Crystal, Case, Functional, Remark, Quadrupole coupling C_Q of ⁷¹Ga [MHz], Field-gradient asymmetry η
non-crystalline Ga-Zn oxide of metal composition Ga:Zn = 2:1, "Ga atom (neighbours O at 1.89, 1.90, 2.08 and 2.12 Å; H at 1.63 Å; nearest metal Ga at 2.96 Å; 1.63 Å from the defect) at an O vacancy holding one H (charge -1; as H on metal; the missing O was bonded to 2 Ga and 1 Zn; nearest metals Ga at 1.6 Å, Zn at 1.8 Å, Ga at 3.1 Å, Zn at 3.4 Å and Ga at 3.5 Å)", r2SCAN, such values missed their lab check; a learned potential made the glass; metals trap two of the electrons, -23.4, 0.39